First-principles data

When Li on Zn's site next to Si on Zn's site in wurtzite ZnO [P63mc] (in its lowest form at each charge) is calculated with r2SCAN meta-GGA (remark: not checked against measurements), the lowest eigenvalue of the elastic dipole tensor in charge state +1, with the Fermi level at the VBM (positive for lattice expansion) is -5.0 eV, the second-largest principal value of the elastic dipole tensor P$_{ij}$ at q = +1 with the Fermi level at the valence band edge (positive sign for expansion) is -3.9 eV and the maximum eigenvalue of the elastic dipole tensor P$_{ij}$ for q = +1 and E$_{F}$ = E$_{VBM}$ (positive = expansive) is -3.2 eV.